DFT results

Al₃SiP₂ON₇ in #6, temperature: 300, grain: 20
functional: Boltzmann equation in r2SCAN
mean lattice thermal conductivity at 300 K by the Boltzmann equation in r2SCAN: 79.15 W/(m K)
lattice thermal conductivity in its worst direction at 300 K by the Boltzmann equation in r2SCAN: 42.98 W/(m K)
ratio of the best direction's lattice thermal conductivity to the worst's at 300 K by the Boltzmann equation in r2SCAN: 3.12
mean width of the phonons, as a share of their frequency, at 300 K by the Boltzmann equation in r2SCAN: 0.37 %
share of the lattice thermal conductivity that is tunnelling between modes at 300 K by the Boltzmann equation in r2SCAN: 0.28 %
mean lattice thermal conductivity in r2SCAN at 300 K in grains of 20 nm: 15.8 W/(m K)